First-principles data

Within DFT-r2SCAN, Cd<sub>8</sub>Ni<sub>4</sub>Li (I4/mmm) is found to have a formation energy from the elements of -0.04 eV per atom.
MgZn3Se4 (I-42m) was studied in DFT-r2SCAN, where its formation energy from the elements equals -0.99 eV per atom.
Within DFT-r2SCAN, MnFe2Sn3 (Cmmm) is found to have a formation energy from the elements of 0.02 eV per atom.
Ga<sub>4</sub>Ti<sub>2</sub>Sc (I4/mmm) was studied in DFT-r2SCAN, where its formation energy from the elements equals -0.58 eV per atom.